{"formula": "SnSSe (S-Sn-Se from the bottom) on SnS₂ bilayer in AbC AbC stacking", "case": "stacking sequence read from the bottom up, capital letters denote anions, lattice-matched by strain", "xc": "DFT-LDA", "remark": "not checked against measurements", "Ev vs. top-surface vacuum level [eV]": -6.007, "CB edge position vs. top vacuum level [eV]": -5.245}